{"compound": "Ge5S4Te", "space_group": "I-4m2, tetragonal", "method": "DFT (PBEsol)", "E_form [eV per atom]": -0.02}